Simulation summary

Within HSE06 ΔSCF on r2SCAN+rVV10 geometries, a surface Hf atom (bonded to 6 O, and to F of the adsorbate; 0.9 Å below the adsorbate-free surface's top heavy atom; one of 3 alike) beside reacted F2 (split into 2 × F (on Hf)) on clean monoclinic HfO2(-111) slab (θ = 0.76 nm⁻²) (remark: its lab check passed, but had no case like this; other products may be lower; less sure for a transition metal in a compound) is found to have a XPS chemical shift of Hf 4f7/2 from the substrate component of 0.00 eV.